Computed values

When tetragonal Ni₂Zn₂SbAs in P4mm, #99 is calculated with PBEsol, the a-axis length is 3.572 Å, the lattice parameter c is 6.872 Å, the theoretical density is 8.427 g/cm³ and the mean NN distance is 2.536 Å. When monoclinic Ge₂Si₅ in Cm, #8 (at a pressure of 2 GPa) is calculated with MACE-MPA-0 (machine-learned potential), the atomic volume is 20.7 Å³ per atom.